DFT results

Compound	Symmetry	Case	Method	Strain normal to the (001) plane [%]
tetragonal Ti3Pt2NiGe3	I-4m2, #119	+2.4% isotropic strain within the (001) plane	r²SCAN	-2.475